Calculated properties

Task: estimate the rev-vdW-DF2 with HSE06 band edges result for substitutional Li on the Zr site (LiZr) in ordered Hf₀.₅Zr₀.₅O₂ (P2₁) (ordered structure, atoms exchanged with the bulk elements) (remark: not checked against measurements).
Answer: formation energy ΔEf with the Fermi level at the center of the bandgap 6.03 eV and lowest-formation-energy charge state at midgap -3 e

Task: estimate the DFT-r2SCAN result for an In₂Te₃ monolayer (α-In₂Se₃ prototype) (centred-middle-anion AbCaB structure with octahedral metals, clamped to the polar lattice) (remark: not checked against measurements).
Answer: energy measured from that of the polar configuration 268.95 meV per 5-atom cell

Q: What does RPBE on r²SCAN geometries give for vacancy-assisted Mo migration in NiSi₂ (Fm3̄m) (Ni-site substitutional–vacancy pair, vacancy also on the Ni site) (remark: not checked against measurements; an upper bound; activation energies built on it missed their lab check)?
A: The 3D migration barrier is 2.61 eV and the maximum saddle-point energy of the dopant-moving jumps, with the lowest dopant–vacancy pair as zero is 2.57 eV.

Task: estimate the HSE06 on r²SCAN geometries result for an In atom (bonded to 5 O and 1 H; to 5 O without the defect; 2.08 Å from the defect) at an O vacancy holding two H (charge 0; as two H on metals; the missing O was bonded to 3 In and 1 Zn; nearest metals In at 2.1 Å, In at 2.1 Å, Zn at 2.3 Å, In at 2.5 Å and Zn at 2.9 Å) in amorphous InGaZnO_x (In/Ga/Zn molar ratio 3/1/1) (remark: such values missed their lab check, which had only other elements; a learned potential made the glass).
Answer: quadrupole coupling constant C_Q of ¹¹⁵In -208 MHz

Task: estimate the r²SCAN ΔSCF result for an O atom (of a hydroxyl; neighbours Zn at 2.01 Å (which has 3 O), In at 2.12 Å (5 O), In at 2.62 Å (7 O); H at 0.993 Å; 0.99 Å from the defect) at an O vacancy holding two H (charge +2; as one H on metal and a hydroxyl; the missing O was bonded to 1 In and 3 Zn; nearest metals Zn at 1.9 Å, Zn at 2.0 Å, In at 2.2 Å, Zn at 2.2 Å and Zn at 2.8 Å) in amorphous In-Zn-O with In:Zn = 1:2 (remark: a learned potential made the glass; without the cell's charged background, about 0.2 eV higher per unit of positive charge).
Answer: ΔEB(O 1s) with respect to the pristine-film O average 1.33 eV

Q: What does DD-PBE0 on HSE06 geometries give for F on O's site next to a vacancy of Zr in ZrSiO4 (I41/amd) (charge 0, spin 1/2, about C1 symmetry, nucleus: O with 1 Si at 1.61 Å and 2 Zr at 2.14 to 2.28 Å, 2.71 Å from the atom with the most spin) (remark: this charge is never the stable one)?
A: The ¹⁷O hyperfine coupling (Axx + Ayy + Azz)/3 is -1.08 MHz, the ¹⁷O dipolar hyperfine coupling T (A∥ = a_iso + 2T) is -4.14 MHz and the Voronoi spin population of the atom is 0.020 electrons.

Q: What does PBEsol on r²SCAN geometries give for Ca in solid solution in Rh (Fm3̄m) (remark: the same calculation in r2SCAN missed its lab check on differences between solutes)?
A: The equilibrium activation energy for diffusion by the vacancy mechanism, relative to its most stable site is 3.63 eV.

Task: estimate the LAK on r²SCAN geometries result for an In atom (neighbours O at 2.07, 2.13, 2.15, 2.18 and 2.22 Å; nearest metal In at 2.93 Å; 5.6 Å from the defect) at an O vacancy holding one H (charge 0; as H on metal; the missing O was bonded to 3 In; nearest metals In at 1.8 Å, In at 2.3 Å, In at 2.3 Å, Zn at 3.1 Å and In at 3.5 Å) in amorphous In-Zn-O with In:Zn = 2:1 (remark: a learned potential made the glass; it may ionize in a larger cell; this form is never the stable one in HSE06).
Answer: s-channel spin population in the atom's projector augmented-wave sphere 0.001 electrons, l = 1 projected spin population in the atom's PAW augmentation sphere 0.001 electrons and d-orbital spin population in the atom's PAW sphere 0.000 electrons

Q: What does PBEsol ΔSCF on r²SCAN+rVV10 geometries give for an F atom (in F5W; bonded to W) of the adsorbed product of the step O-H* + WF6 → O-WF5* + HF on a-Al₂O₃ with OH coverage of 7.2 nm⁻² (coverage = 0.90/nm2) (remark: not checked against measurements; one small patch, and a learned potential made the glass; the surface is metastable, as it has a lower form; the product may have lower forms; less sure, as electrons probably drifted into a level that the hole pulls down)?
A: The F 1s binding energy minus that of F bonded to W in gaseous WF₆ is -3.01 eV.

Task: estimate the r²SCAN molecular dynamics result for one impact of a neutral 25 eV Ar atom on hydroxylated α-cristobalite SiO₂(101) with 4.9 nm⁻² single (≡Si–OH) silanols (incident along the normal, aimed at a point 0.1 Å from the highest Si atom, on a line that passes 0.87 Å from O at the top and 1.68 Å from H 0.1 Å above the top, slab at 0 K) (remark: not checked against measurements; one trajectory, not a mean).
Answer: angle between the outgoing direction of the reflected Ar and the surface normal 55 deg and θ_scat of reflected Ar (measured from the incident direction) 125 deg

Q: What does rev-vdW-DF2 give for SiFI adsorbed on Si-terminated Mo5Si3(110) (remark: this method missed its lab check)?
A: The formation energy with HF(g), SiH₄(g), HI(g) and H₂(g) as reference species is -3.06 eV.

Task: estimate the DFT-HSE06 result for interstitial H near the interface of SiO2 on Si(110) (0.3 Å into the Si from interface 1, bonded to 1 Si at charge +1, bonded to 1 Si at charge -1) (remark: one site in one model; one charge is only metastable; its rebonding leaves an atom further out short of a bond; this method missed its lab check; includes rebonding).
Answer: vertical CTL (0 → +1) referenced to the Si VBM 0.07 eV, ionic relaxation energy in charge state +1 after a vertical transition from charge state 0 1.22 eV and total mass-weighted displacement, +1/0 6.8 amu^½ Å

Q: What does DFT-r2SCAN give for an O atom (bonded to 2 In, 1 Ga and 1 Zn; 2.86 Å from the defect) at interstitial H (charge +1; as a hydroxyl; nearest metals Zn at 2.4 Å, Ga at 2.4 Å, In at 2.4 Å, Zn at 2.6 Å and In at 2.7 Å) in amorphous InGaZnO_x (In/Ga/Zn molar ratio 2/1/3) (remark: such values missed their lab check; a learned potential made the glass; includes a lasting rearrangement of the glass)?
A: The ¹⁷O quadrupolar coupling constant C_Q is 3.39 MHz and the asymmetry parameter of the nuclear quadrupole interaction is 0.31.

Task: estimate the r²SCAN molecular dynamics result for the recoil ejection of H from the surface of Si(111), with one H on each top Si atom, then modified (added H: 5.2 per nm²) (kick along the outward normal to the H atom, which has 1 H-Si bond to the surface and is outermost, 1.15 nm² cell at 0 K, one trajectory after a recoil of 4.29 eV).
Answer: kinetic energy of H along the surface normal at t = 1.92 fs 3.72 eV, kinetic energy of H along the surface normal at t = 4.08 fs 2.43 eV, kinetic energy of H along the surface normal at t = 6.82 fs 1.11 eV, kinetic energy of H along the surface normal at t = 11.21 fs 0.38 eV and kinetic energy of H along the surface normal at t = 20.06 fs 0.05 eV

Q: What does B3LYP-D4/C-PCM give for Si(OH)₂F–OSiH₃ + H2O (aqueous Si–O cleavage, SiO₂ cluster model) (1 additional explicit water molecule(s), neat water, associative pathway) (remark: this method missed its lab check)?
A: The free energy difference at 25 °C between the two points that fix the ωB97M-V barrier (upper minus lower) is 85.6 kJ/mol.

Task: estimate the DD-PBE0 on HSE06 geometries result for a C–Y defect pair (CN–YAl) in 2H-AlN (charge 0, spin 1/2, about C3v symmetry, nucleus: Al with 4 N at 1.89 to 1.95 Å, 7.15 Å from the atom with the most spin).
Answer: quadrupole coupling constant CQ(²⁷Al) 3.77 MHz and Voronoi spin population of the atom 0.001 electrons

Q: What does ωB97M-V/SMD//B3LYP-D4 give for hydrolysis of the Si–N bond in the silicon nitride cluster model SiF₃-NHSiH₃ by water in aqueous solution (neat H₂O, associative path, 4 added explicit H₂O) (remark: this method missed its lab check; rough, as its top isn't a saddle; ωB97M-V's Si-N barriers are far below those from measured etch rates)?
A: The Gibbs free energy of activation ΔG‡ at 25 °C for the greatest climb from the reactants or any previously reached minimum is 23.1 kJ/mol and the common logarithm of the transition-state theory (TST) rate per bond per second in pure water at 25 °C is 8.8.

Q: What does RPBE give for an isolated Al adatom on Al(111) with in-surface Mn at a concentration of 1/4 ML (remark: the same calculation in r2SCAN+rVV10 missed its lab check on metal adatoms; the adatom is metastable, as it's lower once it enters or rearranges the surface; the adatom is partly embedded, or the surface buckles under it; the added element's arrangement is assumed)?
A: The adatom adsorption energy, E_ads = E(slab+atom) − E(slab) − E(atom) is -2.732 eV.

Q: What does HSE06 on r²SCAN geometries give for a Zn atom (bonded to 4 O at 1.89 to 2.09 Å) in amorphous Ga-Zn oxide (Ga:Zn = 1:2) (defect-free, quenched sample 5) (remark: such values missed their lab check; a learned potential made the glass)?
A: The electric quadrupole interaction constant C_Q(⁶⁷Zn) is 25.4 MHz.

Q: What does r²SCAN+rVV10 give for the reaction Ge-Se + NH3 → Ge-NH2 + H-Se of one molecule with one Ge-Se bond in GeSe₂ (amorphous) (molecular precursor state at one 79° Ge–Se–Ge bridge selected for a low transition state, bond to be broken 2.4 Å, 4 Se on the attacked Ge, 2 Ge on the leaving Se) (remark: a learned potential made the glass)?
A: The partial charge of the attacked germanium from Bader analysis is 1.13 e, the leaving Se Bader charge is -0.53 e, the Bader charge of the nitrogen from the molecule is -1.26 e and the QTAIM charge of the transferred H atom is 0.45 e.

Q: What does r²SCAN+rVV10 give for an antipolar Pbca ZrO₂ (201) slab in vacuum (8 cation layers) (orientation given for a 10.1 × 5.3 × 5.1 Å bulk cell, each surface carrying 6 adsorbed H₂O per 75 Å²) (remark: not checked against measurements)?
A: The energy with respect to the bulk monoclinic (P21/c) phase and isolated H₂O at 0 K is 1.4 meV per cation and the energy of the parent bulk crystal relative to the bulk monoclinic (P21/c) phase is 21.0 meV per cation.

Q: What does HSE06 ΔSCF on r²SCAN geometries give for an O atom (neighbours Zn at 1.95 Å (which has 5 O), Zn at 2.00 Å (4 O), In at 2.11 Å (5 O), In at 2.28 Å (5 O); 3.44 Å from the defect) at an O vacancy holding one H (charge -1; as H on metal; the missing O was bonded to 1 In and 3 Zn; nearest metals Zn at 1.9 Å, Zn at 2.0 Å, Zn at 2.1 Å, In at 2.2 Å and Zn at 3.1 Å) in amorphous In-Zn-O with In:Zn = 1:3 (remark: not checked against measurements; a learned potential made the glass; it may ionize in a larger cell; metals trap two of the electrons, and in HSE06 such forms are almost never as stable as charge +1; without the cell's charged background, about 0.2 eV higher per unit of positive charge)?
A: The ΔEB(O 1s) with respect to the pristine-film O average is -0.47 eV.

Q: What does DFT-r2SCAN give for Nb solute at the Σ3 (111)[11̄0] STGB in fcc Cu (A = 0.66 nm² per solute) (remark: not checked against measurements)?
A: The FS segregation energy with the solute in its most stable site on either fracture surface, substitutional site in bulk Cu as zero (negative = bound) is -0.05 eV.

Q: What does rev-vdW-DF2 give for η2-CuAl(001) (Al/Cu-terminated, axes b < c < a) with an adlayer of O atoms (periodic surface cell of 1.23 square nanometres) (remark: not checked against measurements; lies above a mixture of thinner and denser layers in rev-vdW-DF2)?
A: The mean formation energy per adsorbate at 2.4 per nm², against O₂(g) is -3.83 eV.